Computed values

[r2SCAN+rVV10 + spin-orbit coupling] Cd-for-In substitution in a freestanding monolayer of InSe (remark: such values missed their lab check): (+/0) thermodynamic transition level above the valence band edge = 0.13 eV, (+/0) thermodynamic transition level below the conduction band edge = 1.92 eV, Fermi-level position of the +1/0 charge-state transition, with the vacuum level as zero = -6.11 eV, (0/-) thermodynamic transition level above the valence band edge = 0.79 eV, (0/-) thermodynamic transition level below the conduction band edge = 1.26 eV, Fermi-level position of the 0/-1 charge-state transition, with the vacuum level as zero = -5.45 eV
[PBEsol] single Ru atom adsorbed on Hf(0001) (remark: the same calculation in r2SCAN+rVV10 missed its lab check on metal adatoms): adsorption energy referenced to the isolated gas-phase atom (negative if bound) = -7.692 eV
[r2SCAN] non-crystalline InGaZnO4, O atom (bonded to 2 In and 2 Zn; 2.90 Å from the defect) at an O vacancy holding one H (charge +1; as H on metal; the missing O was bonded to 2 In, 1 Ga and 1 Zn; nearest metals Ga at 2.0 Å, In at 2.3 Å, Zn at 2.3 Å, In at 2.4 Å and Zn at 3.3 Å) (remark: not checked against measurements; a learned potential made the glass; without the cell's charged background, about 0.2 eV higher per unit of positive charge; with the core hole its sign may differ): initial-state oxygen 1s core-electron binding energy minus its mean value in the film without defects = 0.67 eV, initial-state O 1s core-level binding energy shift relative to the same atom in the defect-free structure = 0.47 eV
[r2SCAN with semicore states] In-Ga-Zn oxide (amorphous, 2:2:1 metal atomic ratio), O atom (bonded to 1 In and 2 Ga at 1.86 to 2.09 Å), non-defective cell, melt-quench realization 3 (remark: such values missed their lab check; a learned potential made the glass): ¹⁷O C_Q = 2.91 MHz